First-principles data

[DFT (PBE)] orthorhombic BOI (#31): mean atomic volume = 34.4 Å³ per atom
[r²SCANh] monoclinic AgK2F6 (#12): mean atomic volume = 14.8 Å³ per atom